With DFT (LDA), we obtain for Co2NiPd (P4/nmm) (on the lattice of Co2PtPd) a density of states within about 0.2 eV of the Fermi energy of 1.227 states/eV per atom, a spin polarization near the Fermi level of -69.29 %, a highest spin moment of any atom of 1.874 μB and an orbital magnetic moment of the most magnetic element of 0.096 μB.
Calculations on Ag2Zn2AlGaSe6 (P1, No. 1) (-3% strain applied along the [010] axis) with HISS yield a CBM effective mass of 0.16 m0.
With DFT-PBEsol, we obtain for Pt3Ni7 (Amm2, No. 38) an atomic volume of 11.9 A^3/atom.
With rev-vdW-DF2, we obtain for HfZrTi2S4Se4 (C2/m, No. 12) an E_f of -1.37 eV/atom.
With PET-OMat-S (machine-learned potential), we obtain for Ag3Ir2Co5 (P3m1) a Hill shear modulus of 58.93 GPa, a VRH Young's modulus of 158.3 GPa, an elastic constant C11 of 302.7 GPa, an elastic constant C12 of 142.1 GPa, an elastic constant C13 of 98.86 GPa and an elastic constant C33 of 247.0 GPa.
Calculations on Sc2CoNiO6 (P21/c, No. 14) with N12 yield a net spin moment of 0.10 μ_B/atom.
Calculations on C3H5AuFN (P21/m, No. 11) with rVV10 yield an atomic volume of 10.6 A^3/atom.
Calculations on Ta3NbW2Ag2 (Pmm2, No. 25) (external pressure of 3 GPa) with HSE12 yield a calculated energy band gap of 0.00 eV.
Calculations on Cu6GaSb (Pmm2, No. 25) (external pressure of 5 GPa) with DFT (LDA) yield a density of states within about 0.2 eV of the Fermi energy of 0.262 states/eV per atom.
Calculations on corundum-type vanadium trioxide (R-3c, No. 167) (+1% strain applied along the [11-20] axis) with PBEsol+DMFT yield a calculated energy band gap of 0.00 eV. In the lab, unstrained V2O3 (phase not stated) shows a band gap of 0.6 eV (approximate, insulating phase below about 150 K).
Calculations on HfSn4S4Se6 (P3m1, No. 156) (+2% (0001) biaxial strain) with HSE06+D3(BJ) yield a calculated energy band gap of 1.40 eV.
Calculations on Fe3Ir2Ni5 (P3m1) (+1.5% uniaxial strain along [0001]) with DFT-PBEsol yield a density of states within about 0.2 eV of the Fermi energy of 1.346 states/eV per atom, a spin polarization near the Fermi level of -20.22 %, a highest spin moment of any atom of 2.550 μB, a strain energy per atom of 2.537 meV atom⁻¹ and a uniaxial normal stress (compression negative) of 4.081 GPa.